DFT results

* C₁₄H₁₂Cl₂N₂O [P1̄, triclinic]: r2SCAN + spin-orbit coupling valence spin splitting 0.00 meV, valence spin splitting coefficient α 0.00 eV Å, conduction spin splitting 0.00 meV, conduction spin splitting coefficient α 0.00 eV Å
* Na₂O₅Os [Cc, monoclinic]: DFT (r2SCAN) electron density of states mass 6.4 m_e, effective density of conduction states at 300 K 4e+20 per cm³, distance to the next conduction band 0.00 eV, hole mass 11 m_e, hole density of states mass 14 m_e, effective density of valence states at 300 K 1.3e+21 per cm³
* Br₅CdCs₃ [I4/mcm, tetragonal]: r2SCAN+rVV10 shifted to the HSE06 gap onset of direct absorption at 1 per μm 4.44 eV, theoretical onset above band gap 0.09 eV, onset of direct absorption at 10 per μm 5.69 eV, direct absorption at 589 nm 0.00 per μm, efficiency of an ideal solar cell 0.5 μm thick by direct absorption 0.0 %
* BiO₃Y [C2/c, monoclinic]: DFT (r2SCAN) elastic constant (C44) 39.0 GPa, elastic constant (C55) 47.8 GPa, elastic constant (C66) 34.2 GPa, elastic constant (C15) 5.1 GPa, elastic constant (C25) 8.6 GPa, elastic constant (C35) -1.4 GPa
* Am5As2O10Cl [C2/m]: r2SCAN shifted to the HSE06 gap refractive index at 589 nm (nearly perpendicular to the ab plane) 2.12, refractive index at 589 nm (at 5° from a) 2.19, refractive index at 589 nm (along b) 2.25
* Ca₂Li₃Se₆Ta [C2/m, monoclinic]: DFT (r2SCAN) electron mass (at 5° from [10−1]) 0.82 m_e, electron mass (along b) 1.1 m_e, electron mass (at 7° from [101]) 1.1 m_e
* C₁₅H₁₆IN₃O₅ [P1̄, triclinic]: r2SCAN+rVV10 mean Bader basin volume (C) 8.9 Å³, mean Bader basin volume (H) 5.8 Å³, mean Bader basin volume (O) 15.9 Å³, mean Bader basin volume (N) 12.4 Å³, mean Bader basin volume (I) 44.7 Å³
* Pd₁₂ScSn₃ [P4/mmm, tetragonal]: DFT (r2SCAN) field gradient Vzz (Sc) 0.21 ×10²¹ V/m², field gradient's asymmetry (Sc) 0.00, quadrupole coupling size (Sc) 1.11 MHz, highest NQR line (Sc) 0.238 MHz
* FrNb₃O₁₀Sr₂ [P4/mmm, tetragonal]: DFT (r2SCAN) electron density of states mass 0.88 m_e, effective density of conduction states at 300 K 2.1e+19 per cm³, distance to the next conduction band 0.52 eV, hole mass 3.3 m_e, hole density of states mass 6.7 m_e, effective density of valence states at 300 K 4.4e+20 per cm³
* Au₂Pd₃Zn₄ [C2/m, monoclinic]: DFT (r2SCAN) volume 14.8 Å³/atom
* AlCu₄Zn₄ [I4/mmm, tetragonal]: DFT (r2SCAN) volume 12.8 Å³/atom
* IrRuYZr [P4mm, tetragonal]: DFT (r2SCAN) reflectance (450 nm) 41 %, reflectance (550 nm) 45 %, reflectance (633 nm) 54 %, reflectance (650 nm) 55 %
* AgCO2N6 [P2/c]: DFT (r2SCAN) mean Bader charge (Ag) 0.73 e, mean Bader charge (C) 1.14 e, mean Bader charge (O) -0.54 e, mean Bader charge (N) -0.13 e
* RuTe₂Ti₆ [P6̄2m, hexagonal]: DFT (r2SCAN) states at the Fermi level per eV per atom of its element (Ti 3d) 1.10, states at the Fermi level per eV per atom of its element (Ru 4d) 0.44, states at the Fermi level per eV per atom of its element (Te 5s) 0.007, states at the Fermi level per eV per atom of its element (Te 5p) 0.035
* Fe₂Ge₃RhSc₃ [Amm2, orthorhombic]: DFT (r2SCAN) log moment slope with log volume 1.13, hydrostatic bulk modulus 115 GPa
* NaTbGeO4 [Pnma]: DFT (r2SCAN) mean Bader charge (Na) 0.88 e, mean Bader charge (Tb) 2.25 e, mean Bader charge (Ge) 2.41 e, mean Bader charge (O) -1.39 e
* C18H12N6NiS4 [P-1]: r2SCAN+rVV10 shifted to the HSE06 gap refractive index at 589 nm (at 36° from b) 1.96, refractive index at 589 nm (at 29° from c) 2.39, refractive index at 589 nm (at 33° from a) 3.02
* C₁₂H₁₇NO₇ [C2, monoclinic]: hybrid DFT (HSE06) theoretical least direct gap 6.57 eV, theoretical band gap with spin-orbit coupling 6.54 eV
* Ir₆TiZr₅ [C2/m, monoclinic]: DFT (r2SCAN) shear modulus 72.5 GPa, Young's modulus 194 GPa, Poisson ratio 0.34, density 12.9 g/cm³, hydrostatic bulk modulus 201 GPa, universal anisotropy index 0.78
* MnRh8Pt2 [C2/m]: DFT (r2SCAN) electrons per atom (filled shells, Mn 3d) 5.5, band centre from the Fermi level (filled shells, Mn 3d) -2.87 eV, electrons per atom (filled shells, Rh 4d) 8.2, band centre from the Fermi level (filled shells, Rh 4d) -2.95 eV, electrons per atom (filled shells, Pt 5d) 8.8, band centre from the Fermi level (filled shells, Pt 5d) -3.87 eV
* ordered Rb₀.₅Na₀.₅CuI₂ [I222, orthorhombic]: r2SCAN+rVV10 volume 36.6 Å³/atom
* Ag2Zn(CO3)2 [C2/m]: DFT (r2SCAN) field gradient Vzz (Ag) 5.67 ×10²¹ V/m², field gradient's asymmetry (Ag) 0.05, field gradient Vzz (Zn) 3.46 ×10²¹ V/m², field gradient's asymmetry (Zn) 0.03, quadrupole coupling size (Zn) 10.2 MHz, highest NQR line (Zn) 3.06 MHz
* AgMg₃Y₄ [P4/mmm, tetragonal]: DFT (r2SCAN) nearest neighbours (Y–Ag) 3.16 Å, nearest neighbours (Y–Mg) 3.27 Å
* Cl₆MnTlV [C2, monoclinic]: r2SCAN+U+rVV10 mean Bader basin volume (Tl) 32.5 Å³, mean Bader basin volume (Mn) 11.2 Å³, mean Bader basin volume (V) 9.4 Å³, mean Bader basin volume (Cl) 30.6 Å³